First-principles data

harmonic transition-state theory on RPBE//rev-vdW-DF2 predicts that breakdown of Ir(CO)4 already adsorbed on iridium (111) into Ir(CO)3* and CO* (remark: a ligand is bound by another atom than usual) has a log10 of the forward rate constant in s⁻¹ (200 °C) of 13.0, a log10 of the forward rate constant in s⁻¹ (300 °C) of 13.0 and a log10 of the forward rate constant in s⁻¹ (400 °C) of 13.0.

harmonic transition-state theory on RPBE//rev-vdW-DF2 predicts that the conversion of surface-bound RuCl4 and Si(CH3)3 into surface-bound RuCl3 and SiCl(CH3)3 on Ru(0001) (remark: close to its periodic image, so may depend on the cell's size; the barrier may be too low, as DFT didn't follow the whole path; only an estimate, as no saddle converged) has a log10 of the forward rate constant in s⁻¹ (200 °C, per site at unit coverages) of -8.2, a log10 of the forward rate constant in s⁻¹ (300 °C, per site at unit coverages) of -3.9, a log10 of the forward rate constant in s⁻¹ (400 °C, per site at unit coverages) of -0.9 and a log10 of the backward rate constant in s⁻¹ (300 °C, per site at unit coverages) of -2.7.

PBEsol predicts that Cl replacing Si in orthorhombic PdSi (space group Pnma, orthorhombic) (remark: not checked against measurements) has a formation energy relative to that of Cl's most stable site (extreme Pd-rich limit, where a native defect costs no energy) of 0.00 eV, a formation energy relative to that of Cl's most stable site (extreme Si-rich limit, where a native defect costs no energy) of 0.58 eV and a formation energy relative to that of Cl's most stable site (chemical potentials midway between their two extremes) of 0.00 eV.

scalar-relativistic r²SCAN predicts that a single gas-phase pair of neutral K and Rb atoms (lowest electronic state found, relative to the separate atoms) (remark: not checked against measurements) has an interaction energy (1.2 Å apart) of 71.18 eV, an interaction energy (1.3 Å apart) of 51.38 eV, an interaction energy (1.4 Å apart) of 37.13 eV, an interaction energy (1.5 Å apart) of 27.03 eV, an interaction energy (1.6 Å apart) of 19.73 eV and an interaction energy (1.8 Å apart) of 10.50 eV.